Simulation summary

We ran r2SCAN+rVV10 on orthorhombic SrPtBi (Pnma) and found that its atomic volume is 25.6 A^3/atom.